With transition-state theory on r2SCAN+rVV10, we obtain for butylphosphonic acid adsorbed on methylated amorphous SiO2 (a model of SiOCH), with 2.8 Si-CH3 and 1.4 OH per nm² (1.45 nm² cell, gas at 10 Pa) (remark: not checked against measurements; one patch of a glass that a learned potential made; the slab may have a lower form) a log10 θ_eq of the intact molecule at 250 °C, neglecting reactions of -3.6.